First-principles data

Task: estimate the PBEsol result for neutral Co on the Zr site (Co_Zr) in ordered Hf₀.₇₅Zr₀.₂₅Co [#166] (32 atoms per supercell) (remark: doubtful: the cell isn't fully relaxed).
Answer: density of states within about 0.4 eV of the Fermi level 0.877 states/eV per atom, spin polarisation near the Fermi level 3.57 %, net spin moment of the cell 6.616 μB and largest spin moment on one atom 0.830 μB

Q: What does N12 give for the (010) surface of W2Si [Fddd] (8.4 Å film) (remark: doubtful: it includes the strain energy of another functional's geometry)?
A: The surface energy is 2.91 J/m².

Q: What does MACE-MPA-0 (machine-learned potential) give for a neutral Zn vacancy (V_Zn) in CaLa₂Zn [#99] (vs. pure elements, 32 atoms/cell)?
A: The defect formation energy is 0.99 eV.

Q: What does MS-PBEl give for Sr₂CaAu [#62]?
A: The density of states within about 0.4 eV of the Fermi level is 0.890 states/eV per atom.

Task: estimate the r²SCAN+D4 result for the Cu₃Si(0001) surface [#194] (film 8.1 angstroms in thickness) (remark: doubtful).
Answer: work function 4.81 eV

Q: What does HSE06 give for ordered In₀.₆Al₀.₄As [#12]?
A: The density of states within about 0.4 eV of the Fermi level is 0.371 states/eV per atom.

Q: What does rev-vdW-DF2 give for the Ba₂MgAu(110) surface [#123] (film 8.5 angstroms in thickness)?
A: The work function is 2.71 eV.

Q: What does r2SCAN give for Ba2HoTaO6 [Fm-3m]?
A: The largest spin moment on one atom is 3.912 μB.